DFT results

formula, space group, system, functional, remark, result
monoclinic HfO2(001) film with Ti3AlC(001) top and bottom electrodes, -, "Ti atom (bonded to 1 H at 2.03 Å, 2 C at 2.10 to 2.11 Å and 2 Al at 2.80 to 2.96 Å; bonded to the added H; 4.1 Å into the electrode from the electrode's other outer plane) at interstitial H (4.1 Å into the electrode from the electrode's outer plane) in a stack", r2SCAN ΔSCF, atoms' shifts narrowly missed their lab check; one small model of the interface; the stack's own moments are left out, Ti 2p CLS vs. the same atom with the defect absent -0.03 eV
O3 on GaAs(110) where each outermost Ga holds one OH and each outermost As holds one H, -, "coverage 0.74 per nm², intact", RPBE-D3//r2SCAN+rVV10, "not checked against measurements; the surface is metastable, as it has a lower form; at best metastable, as a reacted form is lower in r2SCAN+rVV10; a bond of the surface opens", "E_slab+ads − E_slab − E_ads,free -1.38 eV"
Cu, Fm-3m, "random distribution of Ga on the Cu sublattice, 12.0 per 100 lattice sites", PBEsol, -, typical Ga–Ga nearest-neighbor distance 2.73 Å; typical shortest Ga–Cu distance for each Ga atom 2.50 Å; typical Cu–Cu nearest-neighbor distance 2.51 Å
rock-salt-structured SrO with Sr-site Be substitution (1 in 16 f.u.), -, stress-free, PBEsol, not checked against measurements, energy ΔE relative to a phase-separated mixture of 0.937 SrO (B1) and 0.063 BeO (B4) 117 meV per formula unit
CH3CH2CH2CH2 adsorbed on Ir(100), -, -, rev-vdW-DF2, -, total net Bader charge summed over the adsorbate atoms -0.01 e; work function change upon adsorption at one adsorbate per 1.19 nm² -0.66 eV; highest harmonic vibrational frequency of the adsorbate 3010 cm⁻¹
monoclinic ZrO2, P2_1/c, "Nb–F defect pair (Nb_Zr–F_O), in its lowest form at each charge", r2SCAN, the supercell may bias an open shell's anisotropy; not checked against measurements, "∂E^f/∂ε_biax, (001) plane, tensile ε > 0, q = +1, EF = VBM 44 meV/%; formation energy strain slope, uniaxial tension ∥ [100], q = +1, EF − E_VBM = 0 32 meV/%"
OsAl, Pm-3m, "vacancy-assisted Cu migration, on Al's site, paired with a vacancy of Al, rich limits set by the pure elements or spontaneous vacancies, ignoring other compounds", RPBE on r2SCAN geometries, the same calculation in r2SCAN missed its lab check; an upper bound; a lower path may be missing; diffusion in real samples may be far faster, activation energy for diffusion including vacancy formation in the osmium-rich limit 4.89 eV; activation energy for diffusion including vacancy formation in the aluminum-rich limit 5.61 eV
"Nb_5 on Si(111) terminated with 1 ML CH3, counted as one CH3 per top Si atom", -, lowest flat-lying form, r2SCAN+rVV10, may include a change of the surface itself; the flat form isn't level, shortest intracluster Nb–Nb distance 2.17 Å; closest contact with a surface H atom 2.18 Å; net Bader charge of the cluster 0.42 e; net Hirshfeld spin moment of the cluster 1.1 μ_B; cluster adhesion energy referenced to the unrelaxed gas-phase cluster in its supported shape (positive means bound) 1.20 eV